Calculated properties

Q: What does r2SCAN+rVV10 give for RbScHf2O6 (P-3m1)?
A: The mean atomic volume is 12.7 Å3/atom.

Task: estimate the r2SCAN meta-GGA result for YAuTl (P-62m).
Answer: mean atomic volume 23.4 Å3/atom

Q: What does DFT (PBE) give for Zr6VPb (Pm-3)?
A: The mean atomic volume is 22.1 Å3/atom.

Task: estimate the r2SCAN meta-GGA result for Ca$_3$Au$_3$Sb$_4$ (No. 220).
Answer: mean atomic volume 25.8 Å3/atom

Q: What does r2SCAN+U give for Cs$_2$MnF$_5$ (No. 123)?
A: The mean atomic volume is 21.7 Å3/atom.

Task: estimate the r2SCAN meta-GGA result for Ac$_2$NiCoO$_6$ (No. 123).
Answer: mean atomic volume 11.8 Å3/atom

Q: What does r2SCANh give for pyrite-type ZnSe2 (Pa-3)?
A: The mean atomic volume is 20.8 Å3/atom.

Task: estimate the r2SCAN meta-GGA result for LuYFe$_3$Co (No. 160).
Answer: mean atomic volume 15.9 Å3/atom